{"compound": "Ag3SbO4", "space_group": "C2221, orthorhombic", "method": "r2SCAN+rVV10", "ρ [g/cm3]": 7.79, "energy relative to competing phases [meV atom⁻¹]": 3, "cohesive energy per atom [eV per atom]": 3.77}
{"compound": "Li3V5O10", "space_group": "P1", "method": "r2SCAN+U", "ρ [g/cm3]": 4.04, "energy relative to competing phases [meV atom⁻¹]": 71}
{"compound": "Zr8Bi", "space_group": "Cmcm, orthorhombic", "method": "r2SCAN", "ρ [g/cm3]": 7.38, "energy relative to competing phases [meV atom⁻¹]": 90, "cohesive energy per atom [eV per atom]": 5.37, "total density of states (TDOS) at EF [per eV per atom]": 1.00}
{"compound": "Cd3Ga2Te6", "space_group": "C2, monoclinic", "method": "r2SCAN", "ρ [g/cm3]": 5.57, "energy relative to competing phases [meV atom⁻¹]": 19, "cohesive energy per atom [eV per atom]": 2.53}
{"compound": "diamond-cubic Ge", "space_group": "Fd-3m, cubic", "method": "r2SCAN+rVV10", "ρ [g/cm3]": 5.34, "cohesive energy per atom [eV per atom]": 4.06, "experimental value": "density 5.33 g/cm³ (300 K, intrinsic), cohesive energy 4.07 eV per atom (heat of sublimation)"}
{"compound": "Ca2Zn7Al", "space_group": "P-4m2, tetragonal", "method": "PBEsol", "ρ [g/cm3]": 5.14, "energy relative to competing phases [meV atom⁻¹]": 23, "total density of states (TDOS) at EF [per eV per atom]": 0.43}
{"compound": "Mn2RhPb", "space_group": "I-4m2, tetragonal", "method": "r2SCAN", "ρ [g/cm3]": 10.50, "energy relative to competing phases [meV atom⁻¹]": 180, "cohesive energy per atom [eV per atom]": 3.79, "total density of states (TDOS) at EF [per eV per atom]": 0.40}
{"compound": "Na2Mo3Te3O16", "space_group": "C2, monoclinic", "method": "r2SCAN", "ρ [g/cm3]": 4.78, "energy relative to competing phases [meV atom⁻¹]": 9, "cohesive energy per atom [eV per atom]": 4.72}
{"compound": "CePdSn", "space_group": "Pnma, orthorhombic", "method": "r2SCAN", "ρ [g/cm3]": 8.51, "energy relative to competing phases [meV atom⁻¹]": -86, "cohesive energy per atom [eV per atom]": 4.71, "total density of states (TDOS) at EF [per eV per atom]": 0.84}
{"compound": "SnMo6Se8", "space_group": "R-3, rhombohedral", "method": "PBEsol", "ρ [g/cm3]": 7.23, "energy relative to competing phases [meV atom⁻¹]": 56, "total density of states (TDOS) at EF [per eV per atom]": 0.50}
{"compound": "Ni3CuN", "space_group": "Pm-3m", "method": "r2SCAN", "ρ [g/cm3]": 8.30, "energy relative to competing phases [meV atom⁻¹]": -16, "cohesive energy per atom [eV per atom]": 4.55, "total density of states (TDOS) at EF [per eV per atom]": 0.65}
{"compound": "Bi8S3", "space_group": "R-3m, rhombohedral", "method": "r2SCAN+rVV10", "ρ [g/cm3]": 8.64, "energy relative to competing phases [meV atom⁻¹]": 36, "cohesive energy per atom [eV per atom]": 2.84, "total density of states (TDOS) at EF [per eV per atom]": 0.06}
{"compound": "GaZrNbO6", "space_group": "P42nm", "method": "r2SCAN", "ρ [g/cm3]": 5.60, "energy relative to competing phases [meV atom⁻¹]": 59, "cohesive energy per atom [eV per atom]": 6.43}
{"compound": "Sc5CS4", "space_group": "C2/m, monoclinic", "method": "r2SCAN", "ρ [g/cm3]": 3.61, "energy relative to competing phases [meV atom⁻¹]": 0, "cohesive energy per atom [eV per atom]": 5.88, "total density of states (TDOS) at EF [per eV per atom]": 0.35}
{"compound": "Sr2Pd4Zn5", "space_group": "Fmmm", "method": "r2SCAN", "ρ [g/cm3]": 7.18, "energy relative to competing phases [meV atom⁻¹]": 26, "cohesive energy per atom [eV per atom]": 3.04, "total density of states (TDOS) at EF [per eV per atom]": 0.29}
{"compound": "Na2Ti2O5", "space_group": "C2/m, monoclinic", "method": "r2SCAN", "ρ [g/cm3]": 3.03, "energy relative to competing phases [meV atom⁻¹]": 56, "cohesive energy per atom [eV per atom]": 5.72, "experimental value": "Na2Ti2O5 (orthorhombic): density 3.42 g/cm³"}